crystal  theory  dTS(ad–Ag), shortest, lowest-barrier hop [angstrom]  vertical distance above the clean surface's outermost atom at the saddle of the minimum-barrier hop [angstrom]  atoms-in-molecules (AIM) charge at the saddle point of the minimum-barrier hop [e]  adatom local spin magnetic moment, magnitude, by Hirshfeld analysis at the saddle of the minimum-barrier hop [μ_B]
adsorbed Ti monomer on compressively strained Ag(111) (1.5%, biaxial)  r²SCAN+rVV10  2.67  2.09  0.83  2.43